Formula & Space group & Case & Method & Remark & Result \\
\hline
bare (0001) face of ruthenium & - & bis(ethylcyclopentadienyl)ruthenium adsorbed on a full inhibitor layer of diethyl sulfide (bound by Et2S → C2H5S* + C2H5*; 2.5 per nm²), 1.57 nm² supercell, gas pressure 10 Pa & transition-state theory on rev-vdW-DF2//r2SCAN+rVV10 & not checked against measurements; with estimated vibrations & log10 of the fractional coverage of physisorbed or chemisorbed intact molecules in equilibrium with the gas at 250 °C, not counting reactions -8.4 \\
NH$_{3}$* + I* → NH$_{2}$* + HI* on the Mo/N-terminated β-Mo$_{2}$N(001) surface & - & - & RPBE//rev-vdW-DF2 & not checked against measurements; the program warned about an electronic state & reaction energy E$_{rxn}$, non-interacting separate adsorbates 2.11 eV \\
amorphous oxide with a metal composition of In:Ga:Zn = 10:1:1 & - & O atom (bonded to 2 In and 1 Ga; 2.76 Å from the defect) at an O vacancy holding two H (charge +2; as one H on metal and a hydroxyl; the missing O was bonded to 3 In; nearest metals In at 1.8 Å, In at 2.3 Å, In at 2.3 Å, In at 3.2 Å and In at 3.6 Å) & HSE06 on r2SCAN geometries & such values missed their lab check; a learned potential made the glass & C_Q(¹⁷O) 6.39 MHz \\
zircon-type HfSiO$_{4}$ & - & N$_\text{O}$, charge -1, atom: O with 1 Si at 1.64 Å and 2 Hf at 2.06 to 2.30 Å, 2.5 Å from the defect & HSE06 ΔSCF on r2SCAN geometries & such values missed their lab check & E$_{B}$(O 1s) − E$_{B}$(O 1s, perfect crystal) -0.73 eV \\
amorphous Al$_{2}$O$_{3}$ with 7.2 OH per 100 Å² of surface & - & reaction O-H* + WCl5 → O-WCl4* + HCl at a full inhibitor layer of bis(dimethylamino)dimethylsilane (bound by SiMe2(NMe2)2 + H* → SiC4H12N* + C2H7N; 1.8 per nm²), less one molecule per cell,, 1.11 nm² supercell, gas pressure 10 Pa & transition-state theory on optB88-vdW//r2SCAN+rVV10 & not checked against measurements; one patch of a glass that a learned potential made; the slab has a lower form; with estimated vibrations & log10 of the net rate per site in s⁻¹ at 250 °C, ignoring competing reactions 4.1; log10 of the net rate per site in s⁻¹ at 400 °C, ignoring competing reactions 4.0; log10 of the net rate per site in s⁻¹ at 550 °C, ignoring competing reactions 4.0 \\
orthorhombic TiNiSi & Pnma & r2SCAN structure, axes b < a < c & LAK & - & ballistic conductance per unit area across the (001) plane 0.0585 ×10¹⁵ S/m²; ballistic conductance per unit area across the (100) plane 0.0565 ×10¹⁵ S/m²; ballistic conductance per unit area across the (010) plane 0.0801 ×10¹⁵ S/m²; ballistic conductance per unit area across the (110) plane 0.0764 ×10¹⁵ S/m²; ballistic conductance per unit area across the (101) plane 0.0574 ×10¹⁵ S/m²; ballistic conductance per unit area across the (011) plane 0.0769 ×10¹⁵ S/m² \\
low-density non-crystalline InGaZnO$_{4}$ (mass density 5.53 g/cm³) & - & Ga atom (bonded to 4 O; 3.47 Å from the defect) at an O vacancy (charge 0; the missing O was bonded to 4 In; nearest metals In at 2.0 Å, In at 2.1 Å, In at 2.5 Å, In at 2.5 Å and Ga at 3.5 Å) & HSE06 on r2SCAN geometries & such values missed their lab check; a learned potential made the glass & NQCC C_Q for Ga-71 13.4 MHz \\
Si & Fd-3m, #227 & carbon on a silicon site at a coherent twin boundary (CTB) on (111), 0 charge state, referenced to the corresponding site in the bulk & r2SCAN (VASP) & not checked against measurements & E$_{site}$ at d = 1.2 Å from the fault center (hexagonal layer) 0.049 eV; E$_{site}$ at d = 2.0 Å from the fault center (cubic layer) 0.001 eV; E$_{site}$ at d = 4.3 Å from the fault center (cubic layer) 0.015 eV; E$_{site}$ at d = 5.1 Å from the fault center (cubic layer) -0.003 eV; E$_{site}$ at d = 7.5 Å from the fault center (cubic layer) 0.002 eV \\
a-HfO$_{2}$ functionalized with OH at 6.7 groups/nm² & - & C atom (bonded to 2 H, O and C) of intact adsorbed EtOH, θ = 0.84 nm⁻² & HSE06 ΔSCF on r2SCAN+rVV10 geometries & not checked against measurements; one small patch, and a learned potential made the glass & core-level C 1s binding-energy shift (relative to C bonded to 2 H, O and C in gaseous EtOH) -0.89 eV \\
the gas-phase dissociative electron attachment e⁻ + ReO2Cl2 → ReO2Cl⁻ + Cl & - & - & PBE0-D3(BJ)//ωB97X-D3(BJ) & not checked against measurements & thermochemical threshold E$_{th}$(0 K) 0.90 eV \\
atomic O adsorbed on Si-terminated NbSi2(10-12) & - & - & optB88-vdW//rev-vdW-DF2 & the same calculation in rev-vdW-DF2 missed its lab check; the surface itself rearranges & formation energy relative to H$_{2}$O(g) and H$_{2}$(g) -1.62 eV \\
the intermediate in the aqueous cleavage of the Ge-Si bond of GeH2(SiH3)-SiH3 (a cluster model of SiGe) by F⁻ with NH4⁺ & - & 3 further explicit waters, etchant at 1 mol/L, its parts already together, direct path with no adduct; at this point: with the bond broken and a new group on the center & ωB97M-V/SMD//B3LYP-D4 & - & IAO net charge q(Ge) of the central atom 0.66 e; IAO charge q(Si) of the leaving atom -0.27 e \\
nitrogen incorporated in place of oxygen in an amorphous oxide of In, Ga and Zn in the atomic ratio 5:1:3 & - & Fermi level at the conduction band edge, reference states ½N$_{2}$ and ½O$_{2}$, oxygen site with original nearest neighbors Zn (1.99 Å) and In (2.05, 2.09 Å) & r²SCAN & a learned potential made the glass; not checked against measurements, and a related check on crystals missed; one site in one model; in a larger cell the conduction band may take its electrons & energy required to form the defect in charge state -1 4.78 eV \\
gas-phase electron-impact dissociative ionization Ga(SiH$_{3}$)$_{3}$ + e⁻ → SiH$_{3}$⁺ + Ga(SiH$_{3}$)$_{2}$ + 2e⁻ & - & - & PBE0-D3(BJ)//ωB97X-D3(BJ) & not checked against measurements & thermochemical threshold E$_{th}$(0 K) 10.98 eV \\
dried amorphous SiO2, with strained, exposed Si and 1.4 free OH per nm² & - & Cl atom (in Cl3Hf; bonded to Hf; one of 3 alike) of reacted HfCl4 (split into Cl3Hf (on O) and Cl (on Si)), coverage 0.69 per nm² & PBEsol ΔSCF on r2SCAN+rVV10 geometries & its lab check passed, but had no case like this; one small patch, and a learned potential made the glass; the surface is metastable, as it has a lower form; other products may be lower & Cl 2p3/2 binding energy (referenced to the vacuum level of the adsorbate-free surface, calibrated to one measured line) 205.38 eV \\
SiClCH2CHCH2* → SiCH2CHCH2* + Cl* on the Si-terminated NiSi2(111) surface & - & - & optB88-vdW//rev-vdW-DF2 & not checked against measurements & reaction energy E$_{rxn}$, non-interacting separate adsorbates -0.06 eV \\
a (001) superlattice of rutile TiO2 and HfO2 & - & 3 and 3 cation planes in turn, stress-free, space group Pm, the ideal rutile cell's axes a ≤ b, single domain at 0 K and fixed strain & r2SCAN+rVV10 with PBEsol's Born charges and ε∞ & this method missed its lab check; functionals give different space groups; the cell is polar, so this may be a frozen ferroelectric's response; undoped rutile TiO2 comes out much too soft & average static dielectric constant 97.5; static dielectric constant perpendicular to the layers 63.0; static dielectric constant along a 135; static relative permittivity along the b axis 94.0; c-axis static κ 63.0 \\
t-phase ZrO$_{2}$ (space group P42/nmc) with 3.12 cation% Ca and 6.25 cation% Ta & - & zero external stress, random alloy modelled by one Zr$_{29}$Ta$_{2}$CaO$_{64}$ SQS & r2SCAN+rVV10 & - & effective coordination of O atoms 3.3; mean interatomic distance from O to its bonded neighbors 2.145 Å \\
an O vacancy near the interface of amorphous SiO2 on amorphous InGaZnO4 & - & 0.8 Å into the amorphous InGaZnO4 from interface 1, at a site bonded to 1 Ga + 1 In + 1 Si & r²SCAN & one site in one model; a lower structure may be missing; the same calculation in HSE06 missed its lab check & disproportionation energy U_eff for 2 D^q → D^(q+1) + D^(q−1), q = +1 -0.92 eV \\
gaseous MoO2Cl(NH2)⁺ & - & doublet, cation of: amidochlorodioxomolybdenum & ωB97X-D3(BJ) & - & zero-point vibrational energy 0.876 eV; lowest harmonic vibrational frequency 19 1/cm; maximum harmonic vibrational wavenumber 3525 1/cm \\
[IrCl2(H2O)4]2+ in water & - & octahedral, S = 1/2 & ωB97M-V/SMD//B3LYP-D4 with 12 explicit outer waters & - & Σq_IAO(outer H2O) 0.93 e \\
otherwise clean (2×1)-Si(001) with a lone C atom right below the active site & - & reaction H* + H* → H2(g) (recombinative desorption) at the two atoms of one dimer (Si-H and Si-H), lateral cell area of 2.36 nm² & rev-vdW-DF2//r2SCAN+rVV10 & r2SCAN+rVV10 missed its lab check on barriers; a lower path may exist & reaction barrier 2.47 eV; ΔE‡_rev (adsorbed products) 0.55 eV \\
Cu & Fm-3m, #225 & B_i-C_i defect pair, pair at 4.35 Å in a cell of 108 lattice sites, no bridging host atoms, 6 Cu in the first shell of B, 6 in that of C & r²SCAN & - & relaxation volume change ΔV$_{rel}$ on pairing -0.1 Å^3; greatest distance moved by a host atom 0.18 Å; Bader charge on B -0.25 e; shortest boron-copper distance 1.94 Å; Bader charge on C -0.93 e; shortest carbon-copper distance 1.91 Å \\
initially clean α-MoO$_{3}$(010) surface with 10.8 O atoms per nm² each replaced by 2 F & - & reaction O(surface) + 2 HF(g) → 2 F(surface) + H2O(g), A = 1.29 nm² per surface cell & RPA@PBEsol//r2SCAN+rVV10 & not checked against measurements; a rebuilt layer, which a real surface needn't reach; the slab may be too thin & average reaction energy from zero to this coverage -0.13 eV \\